DFT results

| Compound | Case | Theory | Remark | +3/+2 CTL relative to the In$_{0.5}$Ga$_{0.5}$As VBM [eV] |
|---|---|---|---|---|
| near-interface In vacancy in Al$_2$O$_3$/In$_{0.5}$Ga$_{0.5}$As(110) | 7.0 Å into the In$_{0.5}$Ga$_{0.5}$As from interface 2, lower (110) In$_{0.5}$Ga$_{0.5}$As surface against Al$_2$O$_3$, 4 As nearest neighbours | r²SCAN | one site in one model; a metastable level in HSE06; the defect moves or rebonds away from this site; the same calculation in HSE06 missed its lab check | 0.12 |